Formula; Symmetry; Functional; Result
Cu4Y2Zn5; Immm; r²SCAN; "plasma frequency 4.09 eV; rms Fermi velocity 4.98 ×10⁵ m/s; resistivity times mean free path 15.6 ×10⁻¹⁶ Ω m²; lowest plasma frequency 3.56 eV; highest plasma frequency 4.55 eV; resistivity times mean free path along best axis 13.3 ×10⁻¹⁶ Ω m²"
La4RhTe3; P2/c; r²SCAN+rVV10; "plasma frequency 1.22 eV; rms Fermi velocity 1.81 ×10⁵ m/s; resistivity times mean free path 66.5 ×10⁻¹⁶ Ω m²; lowest plasma frequency 1.09 eV; highest plasma frequency 1.30 eV; resistivity times mean free path along best axis 61.4 ×10⁻¹⁶ Ω m²"
Al3Ca3NiSn2; P-62m; r²SCAN; "plasma frequency 3.30 eV; rms Fermi velocity 5.48 ×10⁵ m/s; resistivity times mean free path 26.8 ×10⁻¹⁶ Ω m²; lowest plasma frequency 2.93 eV; highest plasma frequency 3.47 eV; resistivity times mean free path along best axis 25.3 ×10⁻¹⁶ Ω m²"
Cr2FeRhN; Pmm2; r²SCAN; "plasma frequency 2.97 eV; rms Fermi velocity 2.52 ×10⁵ m/s; resistivity times mean free path 15.5 ×10⁻¹⁶ Ω m²; lowest plasma frequency 2.35 eV; highest plasma frequency 3.31 eV; resistivity times mean free path along best axis 11.1 ×10⁻¹⁶ Ω m²"
AgMg2Pd2Zn5; P4/mbm; r²SCAN; "plasma frequency 5.71 eV; rms Fermi velocity 8.26 ×10⁵ m/s; resistivity times mean free path 13.5 ×10⁻¹⁶ Ω m²; lowest plasma frequency 5.45 eV; highest plasma frequency 6.21 eV; resistivity times mean free path along best axis 11.8 ×10⁻¹⁶ Ω m²"
LaPt2ScZn2; P-3m1; r²SCAN; "plasma frequency 4.34 eV; rms Fermi velocity 4.03 ×10⁵ m/s; resistivity times mean free path 11.6 ×10⁻¹⁶ Ω m²; lowest plasma frequency 3.96 eV; highest plasma frequency 4.52 eV; resistivity times mean free path along best axis 10.7 ×10⁻¹⁶ Ω m²"
HfZrIn2; P4/mmm; r²SCAN; "plasma frequency 4.90 eV; rms Fermi velocity 5.96 ×10⁵ m/s; resistivity times mean free path 12.6 ×10⁻¹⁶ Ω m²; lowest plasma frequency 4.27 eV; highest plasma frequency 5.18 eV; resistivity times mean free path along best axis 11.3 ×10⁻¹⁶ Ω m²"
B3Fe10Ga; Fm-3m; r²SCAN; "plasma frequency 2.49 eV; rms Fermi velocity 2.47 ×10⁵ m/s; resistivity times mean free path 22.5 ×10⁻¹⁶ Ω m²; spin polarisation of current 45 %"
RhSnTi2; P4/mmm; r²SCAN; "plasma frequency 3.74 eV; rms Fermi velocity 3.95 ×10⁵ m/s; resistivity times mean free path 14.4 ×10⁻¹⁶ Ω m²; lowest plasma frequency 2.44 eV; highest plasma frequency 4.25 eV; resistivity times mean free path along best axis 11.4 ×10⁻¹⁶ Ω m²"
CuTiV2; P4mm; r²SCAN; "plasma frequency 2.76 eV; rms Fermi velocity 2.02 ×10⁵ m/s; resistivity times mean free path 14.5 ×10⁻¹⁶ Ω m²; lowest plasma frequency 2.37 eV; highest plasma frequency 2.94 eV; resistivity times mean free path along best axis 12.7 ×10⁻¹⁶ Ω m²"
GeInLa4; P2_1/m; r²SCAN; "plasma frequency 1.64 eV; rms Fermi velocity 2.28 ×10⁵ m/s; resistivity times mean free path 45.3 ×10⁻¹⁶ Ω m²; lowest plasma frequency 1.49 eV; highest plasma frequency 1.76 eV; resistivity times mean free path along best axis 38.1 ×10⁻¹⁶ Ω m²"
Au2Si2Y; P4/nmm; r²SCAN; "plasma frequency 3.80 eV; rms Fermi velocity 6.15 ×10⁵ m/s; resistivity times mean free path 22.4 ×10⁻¹⁶ Ω m²; lowest plasma frequency 2.44 eV; highest plasma frequency 4.32 eV; resistivity times mean free path along best axis 18.0 ×10⁻¹⁶ Ω m²"